According to LDA+U, CuSnO2 (P4mm) (remark: doubtful) has a density of states within about 0.2 eV of the Fermi energy of 0.427 states/eV per atom. At the PBE level, GeSiCSn (#25) shows a density of states within about 0.2 eV of the Fermi energy of 0.287 states/eV per atom and an average Fermi velocity of 7.999 10⁵ m/s. According to PBE, a 2D form of ordered PdSe0.5Te0.5 (on the lattice of Ni2SeTe) has a density of states within about 0.2 eV of the Fermi energy of 0.648 states/eV per atom. According to LDA, fcc copper has a density of states within about 0.2 eV of the Fermi energy of 0.297 states/eV per atom and an average Fermi velocity of 10.95 10⁵ m/s.